- Fe3Zn (R-3m): PBEsol+DMFT largest lasting moment of a d shell in the paramagnet 0.965 μB, largest instantaneous moment of a d shell 2.021 μB, mass enhancement of the quasiparticles 2.240